Simulation summary

Zr at an Al site of the [001] Σ5 (310) symmetric tilt grain boundary in θ-CuAl2, one solute atom per 0.91 nm²
functional: DFT-PBEsol
remark: not checked against measurements
solute binding energy at the most stable site relative to a substitutional site in bulk CuAl2, negative if bound: -0.62 eV

Al substituting for Cu at the metastable form of the coincidence interface of Al-terminated θ-CuAl2(001) with Ta-terminated WC-type TaN(0001), substituting for Cu 2.9 Å from the interface plane, one antisite atom per 1.08 nm², matched at 3:15 surface cells, rotated by 15°, TaN strained by 0.1% and -3.7%
functional: DFT-r2SCAN
remark: not checked against measurements; an idealized interface, with no sites tried inside the TaN; the clean interface may be only metastable
solute segregation energy, referenced to a substitutional site in bulk CuAl2 (negative values favour segregation): -0.30 eV